First-principles data

We ran r2SCAN+rVV10 on a bilayer with InSe on top of GeI2 and found that its E_b is 10.8 meV Å⁻², its interlayer distance is 3.61 Å and its potential step due to the interface dipole is 0.0707 eV.